Simulation summary

Calculations on Be4Te3O [#215] with rSCAN (remark: doubtful: it includes the strain energy of another functional's geometry) yield an energy of mixing from BeTe and BeO in the F-43m structure of 432.1 meV/atom.